Computed values

Task: estimate the DFT-HSE06 result for the O vacancy (V$_{O}$) in θ-Al$_{2}$O$_{3}$ [C2/m, monoclinic] (charge -1, spin 1/2, on the O site with 3 Al at a mean 1.79 Å, about Cs symmetry, nucleus: Al with 3 O at 1.81 to 1.88 Å and 1 Al at 2.46 Å, 3.04 Å from the atom with the most spin, mean of 2 alike).
Answer: quadrupole coupling eQVzz/h of ²⁷Al -13.0 MHz, field-gradient asymmetry η 0.53, net spin on the atom (in its Voronoi cell) 0.189 electrons, net s spin on the atom (in its PAW sphere) 0.018 electrons, net p spin on the atom (in its PAW sphere) 0.044 electrons and net d spin on the atom (in its PAW sphere) 0.020 electrons

Q: What does DFT-HSE06 give for a Si atom occupying a N lattice site (Si$_{N}$) in AlN (charge 0, spin 1/2, about C1 symmetry, nucleus: Al with 3 N at 1.85 to 1.89 Å and 1 Si at 2.26 Å, 2.26 Å from the atom with the most spin)?
A: The quadrupole coupling eQVzz/h of ²⁷Al is 5.24 MHz, the field-gradient asymmetry η is 0.78, the net spin on the atom (in its Voronoi cell) is 0.110 electrons, the net s spin on the atom (in its PAW sphere) is 0.011 electrons, the net p spin on the atom (in its PAW sphere) is 0.037 electrons and the net d spin on the atom (in its PAW sphere) is 0.013 electrons.